[HSE] La4Sn2BrCl3 (P-3m1, No. 164): computed Eg (direct) = 0.98 eV
[HSE06+D3] Li2CuO2 (Immm, No. 71): computed Eg (direct) = 4.01 eV, volumetric mass density = 3.93 g cm⁻³; vs experiment: density = 3.68 g/cm³ (single crystal, X-ray diffraction)
[HSE] Hg2SiO3(CO3) (Pmc21): computed Eg (direct) = 3.57 eV
[HSE] MgPdBr6 (Fdd2): computed Eg (direct) = 1.85 eV
[HSE] Pa2Mo2O11 (Cmm2): computed Eg (direct) = 3.53 eV
[HSE] KCa2InBr6 (Amm2, No. 38): computed Eg (direct) = 4.41 eV
[HSE] LiBiO2 (Cc): computed Eg (direct) = 1.88 eV
[HSE] Bi4O5Te (P1, No. 1): computed Eg (direct) = 1.91 eV
[HSE] KSnBi (P63mc): computed Eg (direct) = 0.26 eV, volumetric mass density = 5.21 g cm⁻³, energy above the convex hull of competing phases = -22 meV/atom
[HSE] Rb2MgCdBr6 (P4/m, No. 83): computed Eg (direct) = 3.45 eV
[GGA-PBE] Na2CO3 (P-1): computed Eg (direct) = 4.00 eV
[HSE06+D3] SnP2SeS5 (P1, No. 1): computed Eg (direct) = 2.16 eV, volumetric mass density = 3.52 g cm⁻³, energy above the convex hull of competing phases = 3 meV/atom
[HSE] Si2O3Br2 (C2, No. 5): computed Eg (direct) = 6.35 eV
[HSE] FeMoO4 (F-43m, No. 216): computed Eg (direct) = 1.69 eV
[r2SCANh] La2Nb2N5Cl (Imm2, No. 44): computed Eg (direct) = 2.33 eV, volumetric mass density = 6.29 g cm⁻³, energy above the convex hull of competing phases = 86 meV/atom
[HSE] HfCl3 (Pmmn): computed Eg (direct) = 0.85 eV